monoclinic C6H8N8O8 (space group C2/m), at 3 GPa | rVV10 | theoretical minimum direct energy gap: 1.084 eV
monoclinic Ag2SSnTe3Zn (space group Cm), +2% biaxial strain in the (001) plane, other dimensions held | HSE06 | theoretical minimum direct energy gap: 0.393 eV
CS14 (space group R-3m), at 0.5 GPa | HSE06+D3 | theoretical minimum direct energy gap: 3.674 eV | directional harmonic mean hole mass ⟨1/mh*⟩⁻¹: 2.438 m0
triclinic AsP2Pb2SbZn2 (space group P1) | HSE06 (remark: doubtful) | theoretical minimum direct energy gap: 0.227 eV
trigonal AlGePS (space group P3m1), on the lattice of AlPSiS | rSCAN | theoretical minimum direct energy gap: 2.328 eV
rhombohedral Pb3Se3Sn2Te2 (space group R-3m) | r²SCAN | theoretical minimum direct energy gap: 0.353 eV
trigonal magnesium cadmium sulfide (MgCdS2) (space group P3m1) | HSEsol | theoretical minimum direct energy gap: 2.966 eV | directional harmonic mean hole mass ⟨1/mh*⟩⁻¹: 0.552 m0
monoclinic As2O2S (space group C2), +4.5% biaxial strain in the (001) plane, other dimensions held | HSE12 | theoretical minimum direct energy gap: 4.225 eV
orthorhombic C2Cl4N3P (space group Cmcm), +0.5% biaxial strain in the (001) plane | HSE06+D3 | theoretical minimum direct energy gap: 4.987 eV | directional harmonic mean hole mass ⟨1/mh*⟩⁻¹: 1.905 m0
triclinic CH3N3O2Se (space group P-1), at 2 GPa | HSE06+D3(BJ) | theoretical minimum direct energy gap: 5.019 eV
Cu4Cd2SnSiS2Se6 (space group Cm) | HSE06 | theoretical minimum direct energy gap: 1.227 eV
Cl (space group Cmce) | HLE16 | theoretical minimum direct energy gap: 3.128 eV
rhombohedral rubidium potassium copper phosphide (RbK2Cu3P2) (space group R-3m), +1.5% uniaxial strain along [11-20] | GGA-PBEsol | theoretical minimum direct energy gap: 1.216 eV
orthorhombic vanadium tungsten oxide (V2WO8) (space group Cmm2), -0.5% biaxial strain in the (001) plane | AM05 | theoretical minimum direct energy gap: 1.425 eV
trigonal Cd2S2SnTe (space group P3m1), on the lattice of Pb2SnS2Te | SCAN (remark: doubtful: a control may not isolate what it is meant to, or may not be quite as described) | theoretical minimum direct energy gap: 0.172 eV
triclinic BaHSb (space group P1) | GGA-PBEsol | theoretical minimum direct energy gap: 0.379 eV
monoclinic lead hydride (PbH4) (space group C2/c), at 2 GPa | r²SCAN+rVV10 | theoretical minimum direct energy gap: 4.037 eV
tetragonal CdGaGeInN4 (space group I-4), -3% uniaxial strain along [100], other dimensions held | MS0 | theoretical minimum direct energy gap: 0.913 eV
rhombohedral AsCu3Se3 (space group R3c) | optB88-vdW | theoretical minimum direct energy gap: 0.716 eV
Mg4ZnCdO6 (space group C2), -1% uniaxial strain along [010] | r²SCAN | theoretical minimum direct energy gap: 2.954 eV
wurtzite-derived Mg2N3P, +1.5% uniaxial strain along [001], other dimensions held | HSE06 | theoretical minimum direct energy gap: 5.818 eV | median photon energy of the optical transitions: 10.88 eV | strain energy per atom: 1.493 meV per atom | uniaxial stress σ (positive in tension): 3.194 GPa
Mg2Pb2SSe3 (space group P3m1) | HSE06 | theoretical minimum direct energy gap: 2.297 eV
orthorhombic P2S3 (space group Pnma) | PBE0 | theoretical minimum direct energy gap: 2.242 eV
willemite-II Si3N4 (space group I-43d), +1% biaxial strain in the (001) plane | PBE0@PBE | theoretical minimum direct energy gap: 6.372 eV [expt.: unstrained Si3N4 (γ, spinel, Fd-3m): band gap 5.05 eV]
C16H4F6As2S2 (space group P-1) | LDA | theoretical minimum direct energy gap: 1.538 eV
monoclinic bismuth sulfide (Bi2S3) (space group P21/c) | TASK | theoretical minimum direct energy gap: 1.385 eV [expt.: Bi2S3 (Pnma): smallest direct gap 1.7 eV (electrodeposited film)]
monoclinic Cl6Ge2Pb (space group C2/m), -1% uniaxial strain along [100] | HSE06 | theoretical minimum direct energy gap: 3.676 eV | directional harmonic mean hole mass ⟨1/mh*⟩⁻¹: 2.456 m0
BaSrZn2Cl8 (space group I-4) | GGA-PBEsol | theoretical minimum direct energy gap: 4.440 eV
trigonal Al2SSe (space group P-3m1) | GW (G₀W₀@PBE) | theoretical minimum direct energy gap: 3.336 eV
K2NiF4-type Ba2O4Zr, +3% uniaxial strain along [001], other dimensions held | HSE06 | theoretical minimum direct energy gap: 4.892 eV | median photon energy of the optical transitions: 10.13 eV | strain energy per atom: 7.593 meV per atom | uniaxial stress σ (positive in tension): 4.888 GPa
C8H10N2O6 (space group P1), +1.2% uniaxial strain along [100] | LDA | theoretical minimum direct energy gap: 2.623 eV
Th3P4-type Hf3N4, +1.5% biaxial strain in the (110) plane | rMS-RPBEl | theoretical minimum direct energy gap: 1.060 eV [expt.: unstrained Hf3N4 (cubic Th3P4 type, I-43d): band gap 1.8 eV (nearly direct; spectroscopy combined with theory, soft X-ray spectroscopy)]